Calculated properties

Formula; Space group; System; Theory; Remark; Result; measured
trigonal TiMoS₂Te₂; P3m1, trigonal; [112̄0]–[0001] shear strain: +1.5%; r²SCAN+rVV10; -; N(E) within ~0.2 eV of E_F 0.257 states/eV per atom; -
MgYAuGa; F-43m; -; r²SCAN+D3(BJ); -; "N(E) within ~0.2 eV of E_F 0.279 states/eV per atom; average electron speed at the Fermi level 9.686 10⁵ m/s; polarization-averaged intraband plasma energy 5.971 eV; orientation-averaged ρλ product 13.83 10⁻¹⁶ Ω m²"; -
tetragonal In₂GaBi₃; I4̄m2, tetragonal; -; TASK; -; N(E) within ~0.2 eV of E_F 0.029 states/eV per atom; -
tetragonal ordered Ti₀.₅Hf₀.₅Ga₃; P4/mmm, tetragonal; -; DFT (LDA); doubtful; N(E) within ~0.2 eV of E_F 0.519 states/eV per atom; -
orthorhombic Ta₂WZrC₄; Cmmm, orthorhombic; -; OFR2; -; N(E) within ~0.2 eV of E_F 0.301 states/eV per atom; -
Zr4CN; Cmmm; -2% biaxial strain in the (010) plane; TM; -; "N(E) within ~0.2 eV of E_F 0.605 states/eV per atom; avg. in-plane stress (+ = tension) -8.066 GPa"; -
perovskite SrFeO₃; -; -; DFT (PBEsol); -; "N(E) within ~0.2 eV of E_F 0.222 states/eV per atom; spin polarization P close to the Fermi level -29.98 %; max. atomic spin moment m_s 2.724 μB"; ordered moment 2.7 μB (cubic perovskite, for Fe, spiral order, near-stoichiometric oxygen)
hexagonal Au₅Se; P6̄2m, hexagonal; -; DFT (r2SCAN); -; "N(E) within ~0.2 eV of E_F 0.155 states/eV per atom; polarization-averaged intraband plasma energy 3.846 eV; free-carrier plasma energy in the ab plane 2.914 eV; ħω_p,c 5.234 eV; orientation-averaged ρλ product 27.84 10⁻¹⁶ Ω m²; ρλ figure of merit for basal-plane transport 49.17 10⁻¹⁶ Ω m²"; -
tetragonal VCrNi₈; P4/m, tetragonal; -; DFT (PBEsol); doubtful: the average over energy may be far from the value at the Fermi level itself, and can even change the other way; N(E) within ~0.2 eV of E_F 1.306 states/eV per atom; -
orthorhombic ordered EuCo₂As₀.₅P₁.₅; Amm2, orthorhombic; -; HSEsol; doubtful; N(E) within ~0.2 eV of E_F 0.298 states/eV per atom; -
orthorhombic Ta₃MoSiP₃; Amm2, orthorhombic; -; WC; -; N(E) within ~0.2 eV of E_F 0.256 states/eV per atom; -
trigonal Ti₃NbAl₂; P3̄m1, trigonal; -; r²SCAN+SOC; -; N(E) within ~0.2 eV of E_F 0.957 states/eV per atom; -
orthorhombic Y₂Mn₂CoCuGe₄; C222, orthorhombic; -; hybrid DFT (HSE06); -; "N(E) within ~0.2 eV of E_F 0.229 states/eV per atom; max. atomic spin moment m_s 4.091 μB"; -
monoclinic W₅Mo₄; C2/m, monoclinic; -; BEEF-vdW; -; N(E) within ~0.2 eV of E_F 0.510 states/eV per atom; -
tetragonal La₃Ag; P4/mmm, tetragonal; cell parameters taken from La₃Cu; WC; -; "N(E) within ~0.2 eV of E_F 1.288 states/eV per atom; average electron speed at the Fermi level 3.417 10⁵ m/s"; -
PtTe; R-3m; -2.4% uniaxial strain along [1-100]; rev-vdW-DF2; -; "N(E) within ~0.2 eV of E_F 0.515 states/eV per atom; average electron speed at the Fermi level 7.177 10⁵ m/s; elastic strain energy 3.408 meV per atom; uniaxial stress σ (positive in tension) -1.959 GPa"; -
L12 CrNi₃; -; -2% uniaxial deformation along [001]; DFT (r2SCAN); -; "N(E) within ~0.2 eV of E_F 1.038 states/eV per atom; average electron speed at the Fermi level 2.182 10⁵ m/s; spin polarization P close to the Fermi level 80.71 %; max. atomic spin moment m_s 2.655 μB; elastic strain energy 1.806 meV per atom; uniaxial stress σ (positive in tension) -2.925 GPa"; -
trigonal HfSnS₂Te₂; P3m1, trigonal; -; rev-vdW-DF2; -; N(E) within ~0.2 eV of E_F 0.298 states/eV per atom; -
Cd2OTe; I-42d; +3% biaxial strain in the (001) plane, other dimensions held; optB88-vdW; -; N(E) within ~0.2 eV of E_F 0.166 states/eV per atom; -
orthorhombic Nb₂Ru₂CN₂; Imm2, orthorhombic; -; optB86b-vdW; -; N(E) within ~0.2 eV of E_F 0.502 states/eV per atom; -
WMnMoAl; F-43m; -; DFT (r2SCAN); -; "N(E) within ~0.2 eV of E_F 0.766 states/eV per atom; average electron speed at the Fermi level 3.190 10⁵ m/s; spin polarization P close to the Fermi level -8.44 %; max. atomic spin moment m_s 3.420 μB"; -
orthorhombic HfTaNi₄Si₄; Cmmm, orthorhombic; pressurized to 10 GPa; DFT (r2SCAN); -; N(E) within ~0.2 eV of E_F 0.507 states/eV per atom; -
orthorhombic Ru₄PtNi; Cmmm, orthorhombic; -; hybrid DFT (HSE06); -; N(E) within ~0.2 eV of E_F 0.717 states/eV per atom; -
WRu2Ni; P4/mmm; -; hybrid DFT (HSE06); -; "N(E) within ~0.2 eV of E_F 0.331 states/eV per atom; average electron speed at the Fermi level 7.192 10⁵ m/s"; -
rhombohedral ordered ScTe₀.₅Se₀.₅; R3̄m, rhombohedral; -; SCAN; -; "N(E) within ~0.2 eV of E_F 0.538 states/eV per atom; average electron speed at the Fermi level 3.267 10⁵ m/s; energy relative to the P63/mmc phase 59.45 meV per atom"; -
tetragonal CoPt₂Pd; P4/mmm, tetragonal; -; DFT (LDA); -; "N(E) within ~0.2 eV of E_F 1.135 states/eV per atom; average electron speed at the Fermi level 3.759 10⁵ m/s; spin polarization P close to the Fermi level -13.26 %; max. atomic spin moment m_s 1.833 μB"; -
cubic FeGaSi; F4̄3m, cubic; cell parameters taken from FeGaGe; LDA (VWN); -; "N(E) within ~0.2 eV of E_F 0.842 states/eV per atom; average electron speed at the Fermi level 4.152 10⁵ m/s; max. atomic spin moment m_s 0.000 μB"; -
tetragonal Pt₂AuZn₃; P4/mmm, tetragonal; pressurized to 3 GPa; DFT (PBEsol); -; N(E) within ~0.2 eV of E_F 0.260 states/eV per atom; -
tetragonal ordered Mg₀.₅Hg₀.₅S; I4₁/amd, tetragonal; cell parameters taken from MgCdS₂; DFT (PBEsol); -; N(E) within ~0.2 eV of E_F 0.145 states/eV per atom; -
monoclinic Ta₂Cu; P2₁/m, monoclinic; -; HISS; -; N(E) within ~0.2 eV of E_F 0.575 states/eV per atom; -
rhombohedral GeSc₂Se₄; R3m, rhombohedral; -; vdW-DF3-opt2; -; N(E) within ~0.2 eV of E_F 0.157 states/eV per atom; -
monoclinic Ba₂N₂Te; C2/m, monoclinic; -; WC; -; N(E) within ~0.2 eV of E_F 0.468 states/eV per atom; -